Simulation summary

Formula & Symmetry & Case & Functional & Remark & Result \\
\hline
HfSiC2 & P3m1 & neutral Hf vacancy (site 1 of 3), 36-atom cell & DFT-PBEsol & doubtful: the moment doesn't fit the electron count, so bands are partly filled on this k-mesh & net spin moment of the cell 1.738 μB; largest spin moment on one atom 0.356 μB \\
NbS2 & P42/mnm & (001) surface, 4.9 Å film & vdW-DF-C09 & doubtful: it includes the strain energy of another functional's geometry & surface energy 1.26 J/m2 \\
orthorhombic Ga$_{2}$AlAsSb$_{2}$ & Imm2, no. 44 & - & PET-MAD-S 1.6+D3(BJ) (machine-learned potential) & - & bulk modulus 58 GPa \\
orthorhombic Li$_{2}$La$_{2}$Si$_{3}$ & Cmcm, no. 63 & - & PET-MAD-S 1.6 (machine-learned potential) & - & volume 21.1 Å³/atom \\
monoclinic In$_{2}$GaAsP$_{2}$ & Cc, no. 9 & - & DFT-r2SCAN & - & volume 24.6 Å³/atom \\
trigonal TiMo$_{3}$C$_{2}$N$_{2}$ & P-3m1, no. 164 & selenium at the carbon position, 1 out of 8 & DFT-PBE & - & density of states within about 0.4 eV of the Fermi level 0.355 states/eV per atom \\
GeBiSbTe4 & R3m & neutral Ge interstitial, 28-atom cell, from the pure elements & DFT (LDA) & doubtful: it includes the strain energy of another functional's geometry & formation energy 1.12 eV \\
monoclinic ordered Mg$_{0.2}$Cd$_{0.8}$O & Cm, no. 8 & - & DFT-PBEsol & - & formation energy -1.34 eV/atom \\